DFT results

Crystal  Space group  System  Theory  Remark  Result  experimental value
TaPd₆Zn  P4/mmm  at a pressure of 3 GPa  DFT-r2SCAN  -  mean atomic volume 15 A^3/atom  -
Nb₈AlCo₃Mo₄  Pm3̄m  -  DFT-PBEsol  -  magnetic moment 0.1 Bohr magnetons per atom  -
C6H11NO5  P1  +0.5% uniaxial strain along [010]  DD-r2SCANH  -  calculated bandgap energy 9.2 eV  -
LaPt3  Pm-3m  -  OFR2  -  D(E) averaged from about 0.2 eV below to about 0.2 eV above E_F 0.579 states/eV per atom; average Fermi velocity 4.553 10⁵ m/s  -
NbRuCoTi  F4̄3m  -  LAK  not the ground state  D(E) averaged from about 0.2 eV below to about 0.2 eV above E_F 0.443 states/eV per atom; average Fermi velocity 3.181 10⁵ m/s; spin polarization ratio near the Fermi energy 40.24 %; max. atomic spin moment m_s 1.796 μ_B  -
Co₂PtCu₈  C2/m  -  PBEsol+DMFT  -  largest lasting magnetic moment of any d shell in the paramagnetic regime 1.314 μ_B; largest instantaneous d-electron local moment 1.722 μ_B; QP mass enhancement 4.116  -
epsilon-FeSi  P213  -  DFT-r2SCAN  -  Voigt-Reuss-Hill Poisson ratio ν_VRH 0.220; longitudinal acoustic velocity (polycrystalline average) 8.465 km/s; polycrystalline transverse sound velocity 5.072 km/s; Debye temperature from elastic constants 758.8 K  Debye temperature = 680 K (B20, from elastic constants)
FeAl  Pm3̄m  -  AM05  doubtful: it includes the strain energy of another functional's geometry  E_form -0.4 eV per atom  formation enthalpy = -12.2 kcal/mol, or -0.265 eV/atom (B2)